B3 Cr1 Ti1 in Cmcm, non-spin-polarized; DFT-r2SCAN; formation energy: -0.8 eV/atom
Bi1 Nb1 Sn2 in C2/m; r2SCAN+rVV10; formation energy: 0.0 eV/atom
HgThMoSe6 in P-4; r2SCAN+rVV10; formation energy: -0.6 eV/atom
Zr3Mo2Co2Si2 in P21/m; DFT-r2SCAN; formation energy: -0.4 eV/atom
Mg2(SO4)S in P-1; r2SCAN+rVV10; formation energy: -2.0 eV/atom
Mo2 O7 W1 in P2_1/c; r2SCAN+rVV10; formation energy: -2.2 eV/atom
Sb1 Sc1 Se2 in P2_1/m; r2SCAN+rVV10; formation energy: -1.2 eV/atom
Ga2 Te1 in P-3m1, non-spin-polarized; r2SCAN+rVV10; formation energy: -0.2 eV/atom
La2 O5 Sr1 Zn1 in P2_1/c; DFT-r2SCAN; formation energy: -3.0 eV/atom
Ca3N2 in C2/m; DFT-r2SCAN; formation energy: -0.8 eV/atom; vs lab value: Ca3N2 (hexagonal): formation enthalpy = -432 kJ/mol
Cd1 Cu2 Se2 Si1 Te2 in Fmm2; HSEsol; formation energy: -0.4 eV/atom
Bi1 Cr1 Ge1 O5 in Pnnm; r2SCAN+U+rVV10; formation energy: -1.8 eV/atom
Co15Ni2Pd in P-31m; DFT-r2SCAN; formation energy: 0.0 eV/atom
NiNbN2 in R-3m; DFT-PBEsol; formation energy: -0.4 eV/atom
Al2 Mg1 O6 Si1 in P2_1/c; DFT-r2SCAN; formation energy: -3.2 eV/atom
B1 N5 Si3 in R-3; DFT-r2SCAN; formation energy: -1.3 eV/atom
O2 Pb1 Zr3 in Immm; r2SCAN+rVV10; formation energy: -1.9 eV/atom
S4 Ti1 W1 in P2_1/m; r2SCAN+rVV10; formation energy: -1.1 eV/atom
TaMnSi2 in Pbam; DFT-r2SCAN; formation energy: -0.5 eV/atom
MnFe2IrO6 in R3; r2SCAN+U; formation energy: -1.5 eV/atom
iron(II) molybdate (FeMoO4) in Cmmm; r2SCAN+U; formation energy: -1.9 eV/atom; vs lab value: FeMoO4 (phase not stated): formation enthalpy = -1072 kJ/mol (298 K)
Fe12 Ga5 Ge1 V6 in Cmmm; DFT-r2SCAN; formation energy: -0.1 eV/atom
MgAl10O16(NO2)6(NO3)6 in C2/m, no spin; r2SCAN+rVV10; formation energy: -1.4 eV/atom
Zr3Sb2O10 in Pc; DFT-r2SCAN; formation energy: -2.8 eV/atom
Li2CrVO4 in I-4m2; r2SCAN+U; formation energy: -2.4 eV/atom
As1 Cr1 Hf1 in Pnma; DFT-PBEsol; formation energy: -0.6 eV/atom
BeCO3 in R-3c; DFT-r2SCAN; formation energy: -1.8 eV/atom; vs lab value: BeCO3 (phase not stated): formation enthalpy = -1025.1 kJ/mol (298.15 K)
Ac1 Au4 Sn4 Y3 in P-43m; DFT-r2SCAN; formation energy: -0.9 eV/atom
Zr9C8Sb2 in R-3m; DFT-r2SCAN; formation energy: -0.9 eV/atom
B2 Mn1 Nb2 in P4/mbm; DFT-PBEsol; formation energy: -0.7 eV/atom
NiMnTi2N4 in P4/mmm; DFT-r2SCAN; formation energy: -1.1 eV/atom
Ru1 S3 Ti1 in R-3; r2SCAN+rVV10; formation energy: -1.1 eV/atom